DFT results

Hg3ZnSeTe3 (Cm) by DFT (r2SCAN) → lowest optical phonon at the zone centre (negative if imaginary) 15.58 cm⁻¹
LaAgSi (#109) by DFT (LDA) → volume 22.6 Å³/atom
Ga₃BN₂P₂ (#6) by PET-OMat-S (machine-learned potential) → lowest optical phonon at the zone centre (negative if imaginary) 97.05 cm⁻¹
BaPtWO₆ (#149) by DFT (PBEsol) (remark: without LO-TO splitting) → top optical phonon 743 cm-1
HfRh2Ni (P4/mmm) by AM05 → energy of formation -0.68 eV/atom
Ta₂V (#139) by DFT (LDA) → density of states within about 0.2 eV of the Fermi level 1.450 states/eV per atom, mean Fermi velocity 4.155 10⁵ m/s
ordered ScAs₀.₂₅Sb₀.₇₅ (#65) by DFT (r2SCAN) → volume 24.2 Å³/atom
Li3SbSeS3 (Cm) by DFT (PBEsol) → energy of formation -0.82 eV/atom
SrAu₂CuGe (#44), on the lattice of SrAu2AgGe by hybrid DFT (HSE06) → density of states within about 0.2 eV of the Fermi level 0.337 states/eV per atom
RuNi2Si3 (P4/mmm) by HISS → volume 11.2 Å³/atom
Ba₃Ca₃SeS₅ (#8) by r2SCAN-L → energy of formation -2.30 eV/atom
NaLaScNbO₆ (#146) by hybrid DFT (HSE06) (remark: doubtful: the cell and its end members may not have kept one structure) → energy of mixing from NaLa2NbO6 and NaSc2NbO6 in the R3 structure -12.84 meV/atom
Pd₃Ag (#65) by DFT (PBEsol) → volume 15.0 Å³/atom
Rb₂TeBr₄ (#139) by LDA (VWN) → computed smallest direct gap 1.744 eV
BaPtAl2 (R3m) by PET-OMat-S (machine-learned potential) → elastic constant C44 12.87 GPa, Poisson's ratio (Hill average) 0.292, longitudinal speed of sound in a polycrystal 3.807 km/s, transverse speed of sound in a polycrystal 2.064 km/s, elastic Debye temperature 231.9 K
LiAlS₂O₈ (#12) by r2SCAN+D3(BJ) → static permittivity 8.5
BaAu₂Ga₂ (#139), +2.25% uniaxial strain along [001] by rSCAN → density of states within about 0.2 eV of the Fermi level 0.530 states/eV per atom
Ga₇P₄Sb₃ (#160) by DFT (PBEsol) → bulk modulus 65 GPa
LaBiO₂Cl₂ (#99) by DFT (PBEsol) → lowest optical phonon at the zone centre (negative if imaginary) 71.42 cm⁻¹, mean electronic relative permittivity 5.420, mean lattice thermal conductivity at 300 K 3.028 W/(m K), lattice thermal conductivity across the c axis at 300 K 3.920 W/(m K), lattice thermal conductivity along the c axis at 300 K 1.243 W/(m K), mean lattice thermal conductivity at 300 K with a single isotope of each element 3.051 W/(m K)
YCd₂BiO₆ (#146) by SevenNet-0 (machine-learned potential) → elastic constant C44 50.51 GPa, Poisson's ratio (Hill average) 0.334, longitudinal speed of sound in a polycrystal 5.119 km/s, transverse speed of sound in a polycrystal 2.553 km/s, elastic Debye temperature 349.6 K
Ca₃Mg₃Ge₂O₂ (#42) by HISS → volume 18.0 Å³/atom
Mg₂Sc₂Ni (#69) by DFT (PBEsol) → density of states within about 0.4 eV of the Fermi level 0.702 states/eV per atom, highest zone-centre vibration of the computed cell 267.7 cm⁻¹
CsRb₂TeF (#123) by SevenNet-l3i5 (machine-learned potential) → volume 36.9 Å³/atom
SnGe8Si3 (P3m1) by hybrid DFT (HSE06) → elastic Debye temperature 392.9 K